When Al$_{6}$CoNi$_{3}$Pt$_{2}$ in Amm2 is calculated with DFT-LDA, the D(E) averaged from about 0.4 eV below to about 0.4 eV above E$_{F}$ is 0.490 states/eV per atom and the maximum atom-resolved spin moment is 0.000 μB. When Co$_{2}$CuVZr$_{2}$ in P2$_{1}$/m is calculated with r2SCAN meta-GGA, the D(E) averaged from about 0.4 eV below to about 0.4 eV above E$_{F}$ is 0.992 states/eV per atom and the relative energy vs. C2/m ordering is -15.52 meV per atom. When Ag$_{2}$MnSb$_{2}$Se$_{6}$ in C2 (C2 order with 44% unlike pairs) is calculated with DFT (PBEsol), the D(E) averaged from about 0.4 eV below to about 0.4 eV above E$_{F}$ is 0.312 states/eV per atom, the degree of spin polarisation around E$_{F}$ is 34.75 %, the maximum atom-resolved spin moment is 3.246 μB and the relative energy vs. C2/m ordering is -0.246 meV per atom. We ran DFT (PBEsol) on HfZrTiNi4As3P in Pm (+2% biaxial strain in the (001) plane, other dimensions held) (remark: doubtful: the average over energy may be far from the value at the Fermi level itself, and can even change the other way) and found that its D(E) averaged from about 0.4 eV below to about 0.4 eV above E$_{F}$ is 0.429 states/eV per atom. When GeMn$_{16}$Sn in C2/m (+1.2% uniaxial strain along [010]) is calculated with DFT (PBEsol) (remark: doubtful: the average over energy may be far from the value at the Fermi level itself, and can even change the other way), the D(E) averaged from about 0.4 eV below to about 0.4 eV above E$_{F}$ is 1.208 states/eV per atom. When Hf$_{4}$S$_{8}$Te$_{2}$V in P3m1 is calculated with rVV10, the D(E) averaged from about 0.4 eV below to about 0.4 eV above E$_{F}$ is 0.324 states/eV per atom, the degree of spin polarisation around E$_{F}$ is 40.33 %, the shear modulus (VRH average) is 21.24 GPa, the isotropic Young's modulus in the Voigt–Reuss–Hill (VRH) scheme is 53.26 GPa, the C$_{11}$ is 109.7 GPa and the C$_{12}$ is 27.15 GPa. We ran r2SCAN meta-GGA on Co$_{2}$Pd$_{3}$Pt$_{5}$Si$_{5}$ in R3m and found that its D(E) averaged from about 0.4 eV below to about 0.4 eV above E$_{F}$ is 0.488 states/eV per atom, its degree of spin polarisation around E$_{F}$ is -14.18 % and its maximum atom-resolved spin moment is 1.755 μB. When S$_{7}$TeVW$_{3}$ in P3m1 is calculated with HSE06+D3(BJ), the D(E) averaged from about 0.4 eV below to about 0.4 eV above E$_{F}$ is 0.059 states/eV per atom, the degree of spin polarisation around E$_{F}$ is -10.84 % and the maximum atom-resolved spin moment is 1.053 μB. We ran DFT (PBEsol) on Au$_{3}$CrPd$_{4}$ in I4/mmm (spins alternating (101) planes) and found that its D(E) averaged from about 0.4 eV below to about 0.4 eV above E$_{F}$ is 0.874 states/eV per atom, its maximum atom-resolved spin moment is 3.043 μB and its energy referenced to the state obtained from a ferromagnetic (FM) initial guess is 13.72 meV per Cr atom. We ran DFT (PBEsol) on Co$_{6}$NiTa$_{2}$V$_{2}$ in P3m1 (-1.5% biaxial strain in the (0001) plane) and found that its D(E) averaged from about 0.4 eV below to about 0.4 eV above E$_{F}$ is 0.875 states/eV per atom, its E$_{strained}$ − E$_{unstrained}$ is 8.235 meV per atom and its mean in-plane stress σ$_{∥}$ (positive = tensile) is -7.510 GPa. When Al$_{2}$AuCo$_{2}$FeTi$_{2}$ in P$\bar{4}$m2 (+0.75% biaxial strain in the (001) plane) is calculated with r2SCAN meta-GGA, the D(E) averaged from about 0.4 eV below to about 0.4 eV above E$_{F}$ is 0.432 states/eV per atom, the degree of spin polarisation around E$_{F}$ is 11.67 % and the maximum atom-resolved spin moment is 1.469 μB. When Ir$_{3}$O$_{8}$Ru in Immm is calculated with LAK, the D(E) averaged from about 0.4 eV below to about 0.4 eV above E$_{F}$ is 0.457 states/eV per atom. We ran GFN1-xTB (tight binding) on NbSe$_{7}$TeW$_{3}$ in P3m1 and found that its D(E) averaged from about 0.4 eV below to about 0.4 eV above E$_{F}$ is 0.374 states/eV per atom. We ran MS0 on Sc8C2N2Se3S in C2/m (-1.5% biaxial strain in the (001) plane) and found that its D(E) averaged from about 0.4 eV below to about 0.4 eV above E$_{F}$ is 0.259 states/eV per atom. When Ag$_{3}$Ba$_{2}$Sn$_{3}$SrY$_{3}$ in Imm2 is calculated with HSE12, the D(E) averaged from about 0.4 eV below to about 0.4 eV above E$_{F}$ is 0.414 states/eV per atom. We ran SCAN+rVV10 on MoVTe4 in P-3m1 (+2% biaxial strain in the (0001) plane) and found that its D(E) averaged from about 0.4 eV below to about 0.4 eV above E$_{F}$ is 0.226 states/eV per atom, its degree of spin polarisation around E$_{F}$ is 47.49 % and its maximum atom-resolved spin moment is 1.400 μB. We ran DFT-LDA on Au$_{9}$InSn$_{2}$ in P$\bar{6}$m2 (+3% biaxial strain in the (0001) plane) and found that its D(E) averaged from about 0.4 eV below to about 0.4 eV above E$_{F}$ is 0.356 states/eV per atom. We ran r2SCAN+rVV10+SOC on AlCo$_{2}$GaTa$_{8}$ in P422 (-2% biaxial strain in the (001) plane) and found that its D(E) averaged from about 0.4 eV below to about 0.4 eV above E$_{F}$ is 0.726 states/eV per atom. We ran r2SCAN+rVV10 on CrAs3Se6S2 in C2/m and found that its D(E) averaged from about 0.4 eV below to about 0.4 eV above E$_{F}$ is 0.330 states/eV per atom, its degree of spin polarisation around E$_{F}$ is 3.05 % and its maximum atom-resolved spin moment is 2.697 μB. When SeSn$_{6}$Te in Pmm2 (+1.6% biaxial strain in the (010) plane) is calculated with TM (remark: doubtful), the D(E) averaged from about 0.4 eV below to about 0.4 eV above E$_{F}$ is 0.400 states/eV per atom. We ran DFT-LDA on C$_{2}$CaCoCr in I$\bar{4}$m2 (spins 120° spiral) and found that its D(E) averaged from about 0.4 eV below to about 0.4 eV above E$_{F}$ is 0.696 states/eV per atom. When B$_{4}$CrFe in P6/mmm is calculated with r2SCAN meta-GGA (remark: doubtful: it relaxed to a cell whose proportions differ from the given one's by over 8%), the D(E) averaged from about 0.4 eV below to about 0.4 eV above E$_{F}$ is 0.404 states/eV per atom, the degree of spin polarisation around E$_{F}$ is 8.40 % and the maximum atom-resolved spin moment is 2.902 μB. We ran TASK on Sb6SeS5 in P1 (at 2 GPa) and found that its D(E) averaged from about 0.4 eV below to about 0.4 eV above E$_{F}$ is 0.093 states/eV per atom. When AlC$_{2}$SiW$_{2}$ in P6$_{3}$/mmc is calculated with HSE06 hybrid DFT, the D(E) averaged from about 0.4 eV below to about 0.4 eV above E$_{F}$ is 0.329 states/eV per atom.